3C-SiC (F-43m), W on Si's site, charge +1, 1 unpaired electron by hybrid DFT (HSE06) (remark: from a small supercell, whose images affect the defect strongly; the force constants are rough) → stretching force constant between W and C (the 4 nearest C) 16.8 eV/Å²